First-principles data

Within PBEsol, MgRh3In2 in Cmmm is found to have a density of states within about 0.4 eV of the Fermi energy of 0.277 states/eV per atom.

Pt substituting for Al in Mo3Al2C in P4132 (12.5% Pt) was studied in PBEsol (remark: doubtful: the cells may differ in a second way, such as a distortion that only some of them made, so their differences needn't come from the stated change), where its density of states within about 0.4 eV of the Fermi energy equals 0.615 states/eV per atom.

Within HSEsol, a thin (0001)-oriented layer of trigermanium tetranitride (Ge3N4) (~8 Å thick, outermost N replaced by P) is found to have a CBM depth below vacuum of 4.51 eV.

A neutral Rh vacancy defect (next to 1 Au and 6 La) in AuCoLa6Rh2 in R3 (30-atom host supercell, chemical potentials taken from the elemental phases) was studied in MACE-MPA-0 (machine-learned potential), where its defect formation enthalpy ΔHf equals 1.81 eV.

Within HSE06, AuInTe4 in P-1 (remark: doubtful) is found to have a calculated energy band gap of 0.00 eV.

Within OFR2, a neutral Ag-on-Sn antisite defect in Ag4Se8Sn3 in R-3m (supercell of 30 atoms) is found to have a density of states within about 0.4 eV of the Fermi energy of 0.341 states/eV per atom.

Within r2SCAN, the (10-10) surface plane of In6MgNiSr2 in P-3m1 (d_slab = 6.0 Å) is found to have a ⟨dNN⟩ of 2.808 Å, a separation of the film's two opposite outermost atomic planes of 4.685 Å and a shortest interatomic distance of 2.568 Å.

A nanosheet of HfPtS6Sn in P312 (N = 2 layers) was studied in r2SCAN+rVV10+SOC, where its ionization potential equals 6.78 eV.